formula & symmetry & system & functional & bulk modulus [GPa] \\
\hline
Sr2YNbO6 & P21/c & - & DFT (r2SCAN) & 147 \\
FeRu2Al3 & Cmmm & no spin & DFT (r2SCAN) & 211 \\
ordered CoSe$_{0.375}$S$_{1.625}$ & R3, No. 146 & - & DFT (r2SCAN) & 112 \\
Li7BiSe2 & P63/mmc & - & DFT (r2SCAN) & 30 \\